PBE0 gives 1T-SnSe2 in P-3m1 a calculated lowest direct band-gap energy E_dir of 2.111 eV. Experimentally, it has a smallest direct gap of 1.97 eV (CdI2 type, single crystal, 77 K, allowed direct transitions, optical absorption edge).